Calculations on YInH6O6 in P-6 with r2SCAN (remark: doubtful: it includes the strain energy of another functional's geometry) yield an alloy formation enthalpy from the P63/m parent compounds YH3O3 and InH3O3 of 19.33 meV per atom.